DFT results

Calculations on the reaction Ru(tmm)(CO)3 → Ru(tmm)(CO)2* + CO (Ru(tmm)(CO)3 = tricarbonyl(trimethylenemethane)ruthenium) at a full inhibitor layer of aniline (bound by aniline → aniline*; 3.3 per nm²), less one molecule per cell, on amorphous HfO2 with 6.7 × 10¹⁴ F atoms/cm² (1.19 nm² slab cell, gas phase at 10 Pa) with transition-state theory on HSE06-D3(BJ)//r2SCAN+rVV10 (remark: not checked against measurements; one patch of a glass that a learned potential made; the slab has a lower form; with estimated vibrations) yield a log10 of the net rate per site in s⁻¹ at 150 °C, ignoring competing reactions of -15.7, a log10 of the net rate per site in s⁻¹ at 250 °C, ignoring competing reactions of -12.9 and a log10 of the net rate per site in s⁻¹ at 350 °C, ignoring competing reactions of -10.9.

With r2SCAN+rVV10, we obtain for tricarbonyl(trimethylenemethane)ruthenium adsorbed on a full inhibitor layer of (dimethylamino)trimethylsilane (bound by SiMe3(NMe2) + H* → SiC3H9* + C2H7N; 2.5 per nm²) on α-cristobalite SiO2(101) with 4.9 single silanols per nm² (1.63 nm² cell) (remark: not checked against measurements) an energy of molecular adsorption, with negative values meaning bound of -0.47 eV.

With optB88-vdW//r2SCAN+rVV10, we obtain for the reaction HfCpCl3 → Hf(C5H5)Cl2* + Cl* (HfCpCl3 = trichloro(cyclopentadienyl)hafnium) at a full inhibitor layer of butanethiol (bound by BuSH → C4H9S* + ½ H2; 6.1 per nm²) on W (110), bare (1.48 nm² of surface per supercell) (remark: not checked against measurements; from a constrained structure, not a true saddle; its electronic state is in doubt) a ΔETS (vs. separated reactants) of 4.96 eV and an ETS − EIS, with the adsorbed state as initial state (IS) of 5.40 eV.

With transition-state theory on rev-vdW-DF2//r2SCAN+rVV10, we obtain for the reaction Ru(tmm)(CO)3 → C7H5O3Ru* + H* (by C-H scission; Ru(tmm)(CO)3 = tricarbonyl(trimethylenemethane)ruthenium) at a full inhibitor layer of benzoic acid (bound by PhCOOH → C7H5O2* + ½ H2; 1.9 per nm²) on Ru (0001), bare (1.57 nm² slab cell, gas phase at 10 Pa) (remark: not checked against measurements; the inhibitors move aside, over an unknown barrier; with estimated vibrations) a common logarithm of the forward reaction rate coefficient (per second, from the adsorbed state) at 250 °C of -5.1.

With r2SCAN+rVV10, we obtain for the reaction SiMe2(nOct)(NMe2) → C12H28NSi* + H* (by C-H scission, with the H going to the surface's N; SiMe2(nOct)(NMe2) = (dimethylamino)dimethyl(octyl)silane) on clean (100)-oriented TiN surface (1.78 nm² of surface per supercell) (remark: crowded by its periodic images) a Bader partial charge on the reacting Ti atom in the transition-state structure of 1.86 e, a Bader partial charge on the reacting N atom in the transition-state structure of -1.74 e, a Bader partial charge on the reacting C atom in the transition-state structure of -1.15 e and a Bader partial charge on the reacting H atom in the transition-state structure of 0.35 e.

With rev-vdW-DF2//r2SCAN+rVV10, we obtain for tris(tert-butoxy)(hydroxy)silane adsorbed on a full inhibitor layer of butanethiol (bound by BuSH → C4H9S* + ½ H2; 5.9 per nm²), less one molecule per cell, on bare Mo(110) (1.54 nm² cell) (remark: not checked against measurements) an energy of molecular adsorption, with negative values meaning bound of -0.69 eV.

Calculations on the reaction GeCl4 → GeCl3* + Cl* (with one of the surface's OH pulled off it and onto the Ge, so that the unit has no bond to the surface) on amorphous Al2O3 with 7.2 OH per nm² (1.11 nm² cell) with ωB97M-V//r2SCAN+rVV10 (remark: r2SCAN+rVV10 missed its lab check on barriers; a lower path may exist; one patch of a glass that a learned potential made; the saddle may be that of another motion; the slab has a lower form) yield a ΔETS (vs. separated reactants) of -0.02 eV.

With HSE06-D3(BJ)//r2SCAN+rVV10, we obtain for the reaction Ru(tmm)(CO)3 → Ru(tmm)(CO)2* + CO (Ru(tmm)(CO)3 = tricarbonyl(trimethylenemethane)ruthenium) at a full inhibitor layer of butylphosphonic acid (bound by BuPO3H2 → PC4H10O3* + H*; 2.8 per nm²) on Co native oxide surface model: wurtzite CoO(0001), 5.7 OH/nm², all bridging (1.40 nm² of surface per supercell) (remark: not checked against measurements) a ΔETS (vs. separated reactants) of 1.79 eV, an ETS − EIS, with the adsorbed state as initial state (IS) of 2.42 eV and a transition-state destabilization by the inhibitor (positive if raised), inhibited minus uninhibited surface at their respective best sites of 0.61 eV.

With transition-state theory on optB88-vdW//r2SCAN+rVV10, we obtain for the reaction [C6H5FN]* + HfCl4 → Cl* + [C6H5FN]HfCl3 at a full inhibitor layer of FC6H4NH2 (bound by FC6H4NH2 → C6H5NF* + ½ H2; 5.4 per nm²) on Cu (111), bare (1.48 nm² slab cell, gas phase at 10 Pa) (remark: not checked against measurements; a surface atom is drawn up, over an unknown barrier; no saddle was found; the products lie above the transition state; with estimated vibrations) a log10 of the net rate per site in s⁻¹ at 150 °C, ignoring competing reactions of -15.8, a log10 of the net rate per site in s⁻¹ at 250 °C, ignoring competing reactions of -11.7 and a log10 of the net rate per site in s⁻¹ at 350 °C, ignoring competing reactions of -9.0.

With transition-state theory on optB88-vdW//r2SCAN+rVV10, we obtain for the reaction Si-H* + Ru(tmm)(CO)3 → Si-Ru(CO)3(tmm·H)* (Ru(tmm)(CO)3 = tricarbonyl(trimethylenemethane)ruthenium) on Si(100)(2×1) saturated with one OH/H pair per dimer (all OH on one side of the row) (1.18 nm² slab cell, gas phase at 10 Pa) (remark: r2SCAN+rVV10 missed its lab check on sticking probabilities; from a constrained structure, not a true saddle; the product can fall back, so it assumes a further step that takes 1 s; with estimated vibrations) a log10 of the net rate per site in s⁻¹ at 150 °C, ignoring competing reactions of -12.8, a log10 of the net rate per site in s⁻¹ at 250 °C, ignoring competing reactions of -10.6, a log10 of the net rate per site in s⁻¹ at 350 °C, ignoring competing reactions of -9.6 and a log10 of the net rate per site in s⁻¹ at 450 °C, ignoring competing reactions of -10.2.

With transition-state theory on r2SCAN+rVV10, we obtain for HfCl4 adsorbed on bare β-Mo2N(001) (1.44 nm² cell, gas at 10 Pa) (remark: not checked against measurements; r2SCAN+rVV10's magnetism here may be an artefact; the slab has a lower form) a log10 of the equilibrium fractional coverage by the intact molecule at 250 °C, ignoring reactions of 0.0.

With r2SCAN+rVV10, we obtain for the reaction C2H5O* → C2H5* + O* at a full inhibitor layer of ethanol (bound by EtOH → C2H5O* + ½ H2; 5.4 per nm²) on Co (0001), bare (1.47 nm² of surface per supercell) a Bader partial charge on the reacting Co atom in the transition-state structure of 0.23 e, a Bader partial charge on the reacting C atom in the transition-state structure of 0.01 e and a Bader partial charge on the reacting O atom in the transition-state structure of -0.99 e.